Computed values

[r²SCAN] Al2SiS (I-42d), (110) surface: surface energy σ = 0.83 J m-2
[rev-vdW-DF2] hexagonal antiperovskite Ba3SbN: V/N = 32.4 Å3/atom